Calculated properties

[r2SCAN] amorphous InGaZnO4 of low density (4.75 g/cm³), Ga atom (bonded to 4 O; 3.81 Å from the defect) at interstitial H (charge -1; as H on metal; nearest metals Ga at 1.6 Å, Ga at 3.3 Å, Zn at 3.5 Å, Zn at 3.5 Å and Ga at 3.6 Å) (remark: such values missed their lab check; a learned potential made the glass; usually not the lowest form at this charge; includes a lasting rearrangement of the glass): quadrupole interaction constant C_Q of the ⁷¹Ga nucleus = -17.2 MHz, quadrupole asymmetry parameter η = 0.44